| Formula | Case | Functional | Remark | Electronic reaction energy [eV] | Reaction free energy with each gas at 1 bar (200 °C) [eV] | Reaction free energy with each gas at 1 bar (300 °C) [eV] | Reaction free energy with each gas at 1 bar (400 °C) [eV] |
|---|---|---|---|---|---|---|---|
| the reaction Mo(PF3)6(g) + 4 SiHCl3(g) → MoSi2(s) + 2 SiCl4(g) + 6 PF3(g) + 4 HCl(g) | - | RPBE//rev-vdW-DF2 | this method missed its lab check, putting depositions too far uphill | 3.51 | -1.97 | -3.01 | -4.03 |
| reaction Al(CH3CH(CH2)CH3)3(g) + Ru(tmm)(CO)3(g) → RuAl(s) + 3 CH3C(CH2)CH3(g) + 4/3 CH3CCH(g) + 3 CO(g) + 11/6 H2(g) | tmm: trimethylenemethane | rev-vdW-DF2 | this method missed its lab check, putting depositions too far uphill | 5.25 | -0.64 | -1.71 | -2.77 |
| the reaction Ru(dmpd)2(g) + 1/2 CH3OH(g) → Ru(s) + 2 Hdmpd(g) + 1/2 CO(g) | Hdmpd: 2,4-dimethyl-1,3-pentadiene, dmpd: 2,4-dimethylpentadienyl | optB88-vdW//rev-vdW-DF2 | this method missed its lab check, putting depositions too far uphill | -0.51 | -1.73 | -1.97 | -2.22 |
| reaction Ni(iPr-dad)2(g) + 42/5 chd(g) → Ni(s) + 42/5 C6H6(g) + 6 C2H4(g) + 4 HCN(g) + 52/5 H2(g) | chd: 1,3-cyclohexadiene, iPr-dad: 1,4-diisopropyl-1,4-diazabutadiene | optB88-vdW//rev-vdW-DF2 | this method missed its lab check, putting depositions too far uphill | 8.98 | -6.92 | -9.62 | -12.35 |